With r2SCAN, we obtain for W diffusion along the coincidence-site-lattice interface between Mo(110) and β-Si₃N₄(0001) (15:2 lattice match, 19.5° rotation, strains of 3.6% and 1.5% in Si₃N₄) (remark: this method missed its lab check; an idealized interface) a segregation energy, E_seg, with respect to the most stable bulk site in Mo (negative for attraction) of -0.02 eV.